Calculated properties

| Formula | Symmetry | System | Functional | WF [eV] |
|---|---|---|---|---|
| GaAuCa₂ (010) | Amm2, #38 | film thickness 8.2 Å | PBEsol+D3 | 3.1 |